First-principles data

La3NbO7 [Cmcm], Ca substituting for La (4-fold site), 16.7% Ca | HISS | cell spin magnetic moment 1 Bohr magnetons
Cd6S4SeTe [P1], manganese on the cadmium site (Mn_Cd) (next to 2 S, 1 Se and 1 Te), 1 in 12 | GGA-PBEsol | cell spin magnetic moment 5 Bohr magnetons | maximum atom-resolved spin moment 4.137 Bohr magnetons
CrRbS2O8 [P-3], nitrogen on the oxygen site (N_O) (4-fold site), 1 in 24 | EV93 (remark: doubtful: the moment doesn't fit the electron count, so bands are partly filled on this k-mesh) | cell spin magnetic moment 9.662 Bohr magnetons | maximum atom-resolved spin moment 2.792 Bohr magnetons
ordered In0.25Al0.75P [Pm], neutral indium on the phosphorus site (In_P) (site 1 of 4), 32-atom cell | GGA-PBEsol | cell spin magnetic moment 1.919 Bohr magnetons | maximum atom-resolved spin moment 0.220 Bohr magnetons
Sn2Pt9Co [P4/mmm], neutral platinum on the tin site (Pt_Sn), 24-atom cell | BEEF-vdW (remark: not the ground state; doubtful) | cell spin magnetic moment 7.098 Bohr magnetons
ordered ZnSe0.75Te0.25 [Pmm2], bismuth on the tellurium site (Bi_Te), 1 in 4 | optB86b-vdW (remark: doubtful) | cell spin magnetic moment 0.349 Bohr magnetons | maximum atom-resolved spin moment 0.072 Bohr magnetons
Eu2H3Cl [P-3m1], neutral Cl vacancy, 24-atom cell | r²SCAN (remark: doubtful) | cell spin magnetic moment 56.88 Bohr magnetons | maximum atom-resolved spin moment 6.753 Bohr magnetons
SnCaO3 [Pnma], bismuth on the tin site (Bi_Sn), 1 in 8 | r2SCAN+rVV10 | cell spin magnetic moment 1 Bohr magnetons | maximum atom-resolved spin moment 0.160 Bohr magnetons
VLiF6 [C2/m], oxygen on the fluorine site (O_F) (site 2 of 2), 4.17% O | AM05 | cell spin magnetic moment 1 Bohr magnetons | maximum atom-resolved spin moment 0.868 Bohr magnetons
In6As5Sb [P-4m2], Zn substituting for In (site 3 of 3), 8.33% Zn | SOGGA (remark: doubtful) | cell spin magnetic moment 0.364 Bohr magnetons | maximum atom-resolved spin moment 0.033 Bohr magnetons
NiTa2O6 [P42/mnm], Ag substituting for Ta, 25% Ag | vdW-DF2 (remark: doubtful: the moment doesn't fit the electron count, so bands are partly filled on this k-mesh) | cell spin magnetic moment 1.2 Bohr magnetons | maximum atom-resolved spin moment 0.854 Bohr magnetons
cubic MnCsCl3, bismuth on the manganese site (Bi_Mn), 1 in 8 | GGA-PBEsol | cell spin magnetic moment 4 Bohr magnetons | maximum atom-resolved spin moment 4.364 Bohr magnetons